At the rVV10 level, SnBiAs2 [R3m] shows a density of 6.912 g cm⁻³, an avg. NN distance r_NN of 2.830 angstrom, an a-axis lattice constant of 4.125 angstrom, a length of lattice vector c of 23.35 angstrom and a Bi-site bond length averaged over the 3 nearest neighbours of 2.869 angstrom.
According to HSE06 hybrid DFT, Co2 Fe1 Mn3 Ni6 [Pmm2] (ε_biax = -2% in the (001) plane) has a net spin moment of 1.79 μB/atom.
At the PBEsol+SOC level, Au1 Cr2 Ni1 [P4/mmm] (+1.2% uniaxial strain parallel to [110]) shows a net spin moment of 0.00 μB/atom.
According to GGA-PBEsol, Fe1 Ni4 Pt4 Ru1 [P4mm] (ε_biax = -0.75% in the (110) plane) has a density of states within about 0.2 eV of the Fermi energy of 1.383 states/eV per atom, an electron spin polarization in an energy window around E_F of -36.82 %, a maximum spin magnetic moment on a single atom of 2.791 μ_B, an E(ε) − E(0) of 1.594 meV per atom and a half-trace of the in-plane stress tensor (compression negative) of -2.641 GPa.